SrPbTeO6 (P312) by PBEsol => volume 15.3 Å³/atom
TiCo7 (P-6m2), (0001) biaxial strain, ε = -1.5% by SevenNet-0 (machine-learned potential) => volume 11.0 Å³/atom
SrIr2SiGe (I4mm) by LDA => calculated band gap 0.00 eV
BiSF (P4/nmm) by B3PW91 => calculated smallest direct gap 2.821 eV
C10H7F2NO3S (P-1) by rVV10 => mean electron effective mass 3.02 m_e
Pt7Ni (Fm-3m), under uniaxial strain of -3% in the [111] direction by MACE-MPA-0 (machine-learned potential) => volume 15.1 Å³/atom
MgSn4S5 (I4/m) by PBEsol => mean electron effective mass 0.19 m_e
Ta5Al (C2/m) by HSE06 => volume 17.8 Å³/atom
Pb2HgZn2Te5 (R3m) by HSE12 => calculated smallest direct gap 1.490 eV
Zr2PdCu (P4/mmm), under uniaxial strain of +2% in the [110] direction by EAM (force field) (remark: doubtful: it relaxed to a cell whose proportions differ from the given one's by over 8%) => volume 18.1 Å³/atom
Co5Pd2 (Immm), (110)-layered antiferromagnetic order by PBEsol => volume 11.6 Å³/atom
RuIn3 (P4_2/mnm), (110) biaxial strain, ε = +1% by CAM-B3LYP => calculated band gap 2.86 eV
In3S4 (C2/m) by PET-OMat-S (machine-learned potential) => formation energy -0.52 eV/atom
Sc3Ga (Pm-3m) by MACE-MPA-0 (machine-learned potential) => volume 21.3 Å³/atom
PuGa (I4/mmm) by r2SCAN => density of states within about 0.2 eV of the Fermi level 1.495 states/eV per atom, spin polarisation near the Fermi level 73.64 %, largest spin moment on one atom 5.174 μB
NbPd2 (Immm), +1.2% biaxial strain in the (001) plane by r2SCAN => density of states within about 0.2 eV of the Fermi level 0.603 states/eV per atom, mean Fermi velocity 5.533 10⁵ m/s, energy relative to the unstrained cell 5.169 meV/atom, mean in-plane stress, positive in tension 4.301 GPa